Computed values

| Crystal | Case | Theory | Remark | NQCC C_Q for ²H [MHz] | EFG asymmetry parameter η |
|---|---|---|---|---|---|
| low-density a-InGaZnO₄ model with ρ = 5.24 g·cm⁻³ | H atom (neighbours Zn at 1.60 Å (which has 3 O), Zn at 1.73 Å (4 O); nearest O at 2.53 and 2.55 Å) at interstitial H (charge -1; as H on metal; nearest metals Zn at 1.6 Å, Zn at 1.7 Å, Ga at 2.7 Å, Zn at 3.1 Å and In at 3.1 Å) | LAK on r2SCAN geometries | such values missed their lab check, which had only other elements; a learned potential made the glass; usually not the lowest form at this charge | 0.089 | 0.03 |